Simulation summary

clean Si(100) with a buckled-dimer p(2×2) reconstruction, reaction Si2Cl6 → SiCl3* + SiCl3* (dissociative adsorption; SiCl3 = trichlorosilyl), simulation cell of area 1.18 nm² / HSE06-D3(BJ)//r2SCAN+rVV10 (remark: not checked against measurements) / ΔE from reactants at infinite separation to product -3.23 eV / energy of reaction from the separated reactants to the product, minimized over the sites tried -3.33 eV
amorphous Ga-Zn oxide (Ga:Zn = 1:2), Zn atom (bonded to 2 O and 1 H; to 4 O without the defect; 1.32 Å from the defect) at an O vacancy holding one H (charge -1; as H on metal; the missing O was bonded to 1 Ga and 3 Zn; nearest metals Zn at 1.3 Å, Ga at 1.7 Å, Zn at 2.0 Å, Zn at 2.1 Å and Zn at 3.2 Å) / LAK on r2SCAN geometries (remark: such values missed their lab check; a learned potential made the glass; it may ionize in a larger cell; metals trap two of the electrons, and in HSE06 such forms are almost never as stable as charge +1) / nuclear quadrupole coupling constant C_Q of ⁶⁷Zn 13.8 MHz
amorphous HfF4, ligand transfer F* + TiCl4 → Cl* + TiFCl3, which hands Cl to a top Hf atom (originally bonded to 6 F), 1.39 nm² cell / HSE06-D3(BJ)//r2SCAN+rVV10 (remark: r2SCAN+rVV10 missed its lab check on barriers; a higher saddle may lie on the way; a lower path may exist; one site of one small amorphous model) / forward activation barrier starting from the adsorbed reactant 0.11 eV / transition-state energy relative to the separated reactants -0.77 eV / energy barrier of the back reaction from the adsorbed products 0.06 eV
amorphous GaZnO_x (Ga/Zn = 1/5), Zn atom (bonded to 4 O; 3.83 Å from the defect) at an O vacancy holding one H (charge -1; as H on metal; the missing O was bonded to 4 Zn; nearest metals Zn at 1.9 Å, Zn at 2.0 Å, Zn at 2.1 Å, Zn at 2.2 Å and Zn at 3.4 Å) / DFT (r2SCAN) (remark: such values missed their lab check; a learned potential made the glass; it may ionize in a larger cell; metals trap two of the electrons, and in HSE06 such forms are almost never as stable as charge +1) / nuclear quadrupole coupling constant C_Q of ⁶⁷Zn 11.3 MHz / EFG asymmetry parameter η 0.41